{"formula": "Na2Li2PaS4", "sg": "C2/m", "xc": "r2SCAN meta-GGA", "conduction-band effective mass [m0]": 6.00}
{"formula": "TaC2H6SeCl5", "sg": "Cmc21", "xc": "r2SCAN+rVV10", "energy offset between the first and second valence bands [eV]": 0.00}
{"formula": "C32H22CuN8O4S4", "sg": "P1", "xc": "HSE06 hybrid DFT", "computed band gap E_g [eV]": 1.67}
{"formula": "W3MoTe4Se4", "sg": "P-6m2", "xc": "r2SCAN+rVV10", "rate of change of the band gap with pressure [meV/GPa]": 52.2, "computed hydrostatic deformation potential of the gap (dE_g/dlnV) [eV]": -1.94, "computed hydrostatic deformation potential of the lowest direct gap (dE/d ln V) [eV]": -1.94, "bulk modulus B [GPa]": 37.2}
{"formula": "Tl2AgMgBr5", "sg": "Cmc21", "xc": "r2SCAN+rVV10", "occupied Br 4p band centre relative to the VBM [eV]": -2.33}
{"formula": "LiBi3O4I2", "sg": "Amm2", "xc": "r2SCAN meta-GGA", "effective mass of electrons along the crystallographic b axis [m0]": 0.37, "electron effective mass m_e* along the a direction [m0]": 0.52, "c-axis electron effective mass [m0]": 1.8}
{"formula": "Ba5SrGa4", "sg": "C2/m", "xc": "r2SCAN meta-GGA", "number of interstitial electrons per formula unit": 0.26}
{"formula": "ordered Hf0.5Zr2.5C2", "sg": "C2/m", "xc": "r2SCAN meta-GGA", "computed band gap E_g [eV]": 0.00}
{"formula": "LaAg4Sn", "sg": "F-43m", "xc": "r2SCAN meta-GGA", "Fermi-level DOS projected onto La 5d orbitals (per eV per La atom)": 0.96, "Fermi-level DOS projected onto La 4f orbitals (per eV per La atom)": 0.14, "Fermi-level DOS projected onto Ag 4d orbitals (per eV per Ag atom)": 0.045, "Fermi-level DOS projected onto Sn 5s orbitals (per eV per Sn atom)": 0.13, "Fermi-level DOS projected onto Sn 5p orbitals (per eV per Sn atom)": 0.35}
{"formula": "LiCa2Mn2Si5O14(OH)", "sg": "P-1", "xc": "r2SCAN+U", "ΔE_f [eV per atom]": -2.92}
{"formula": "NiPd4Pt3", "sg": "I4/mmm", "xc": "r2SCAN meta-GGA", "saturation magnetization [T]": 0.27, "spin polarization ratio at the Fermi level [%]": -26}
{"formula": "TiMnAl2", "sg": "Cmcm", "xc": "r2SCAN meta-GGA", "volume per atom [Å3/atom]": 15.7}
{"formula": "Sc8NiZn2", "sg": "C2/m", "xc": "r2SCAN meta-GGA", "d_NN(Sc–Ni) [Å]": 2.65, "d_NN(Sc–Zn) [Å]": 2.66}
{"formula": "Sr4Mg3Ga", "sg": "P4/mmm", "xc": "r2SCAN meta-GGA", "bulk resistivity times mean free path along the axis where the product is largest [×10⁻¹⁶ Ω m²]": 22.9}
{"formula": "C18H10F8", "sg": "P-1", "xc": "r2SCAN+rVV10", "hole mass 15° off the bc-plane normal [m0]": 1.2, "hole eff. mass (7° from [1−1−1]) [m0]": 6.2}
{"formula": "Ca2IrGe2", "sg": "P4/mbm", "xc": "r2SCAN meta-GGA", "unscreened free-carrier plasma energy ħω_p [eV]": 2.91, "minimum unscreened ħω_p over polarizations [eV]": 2.38, "lowest plasmon energy [eV]": 15.18, "solar absorptance at zero transmittance [%]": 56, "visible light transmission (VLT) through a 10 nm film [%]": 32, "spectral width of the hyperbolic regime [eV]": 0.00}
{"formula": "PbS", "sg": "I4/mmm", "xc": "r2SCAN+rVV10", "effective mass of conduction electrons within the a–b plane [m0]": 1.4, "c-axis electron effective mass [m0]": 0.11, "measured": "PbS (Fm-3m): electron mass = 0.16 m_e (300 K, n-type, 1-17e17 cm-3, apparent Faraday mass assuming spherical energy surfaces, Faraday rotation)"}
{"formula": "RbNaIn2Br8", "sg": "I-4m2", "xc": "r2SCAN+rVV10", "average partial charge on rubidium by Bader partitioning [e]": 0.85, "average partial charge on sodium by Bader partitioning [e]": 0.91, "average partial charge on indium by Bader partitioning [e]": 1.47, "average partial charge on bromine by Bader partitioning [e]": -0.59}
{"formula": "Sr2InSn6", "sg": "Immm", "xc": "r2SCAN meta-GGA", "mean imaginary dielectric constant ε₂ due to interband transitions at wavelengths of 800 to 2500 nm": 19}
{"formula": "Sc6Ge2Te3Se", "sg": "C2/m", "xc": "r2SCAN meta-GGA", "density of states at the Fermi level with spin-orbit coupling [per eV per atom]": 0.40}
{"formula": "Sr6AlSi2", "sg": "C2/m", "xc": "r2SCAN meta-GGA", "Si–Si nearest-neighbor distance [Å]": 2.41, "d_NN(Al–Si) [Å]": 2.74, "d_NN(Sr–Si) [Å]": 3.12, "d_NN(Sr–Al) [Å]": 3.38}
{"formula": "Bi2MnRuO8", "sg": "Cmmm", "xc": "r2SCAN+U", "abs(C_Q) for Mn [MHz]": 5.19, "highest Mn NQR frequency [MHz]": 1.45, "Ru-site V_zz [×10²¹ V/m²]": -4.86, "(V_xx − V_yy)/V_zz at the Ru site": 0.53, "abs(C_Q) for Ru [MHz]": 54.0, "highest Ru NQR frequency [MHz]": 15.4}
{"formula": "Rb3K2InBr6", "sg": "C2/m", "xc": "r2SCAN+rVV10", "incompressibility [GPa]": 17}
{"formula": "Ba5Sb3O", "sg": "I4/mcm", "xc": "r2SCAN+rVV10", "Pugh ratio (K/G)": 1.43, "v_l [km s⁻¹]": 3.33, "sound velocity v_T (shear mode) [km s⁻¹]": 2.00, "Debye velocity [km s⁻¹]": 2.21, "Debye temperature [K]": 198, "minimum lattice contribution to the thermal conductivity [W m⁻¹ K⁻¹]": 0.37}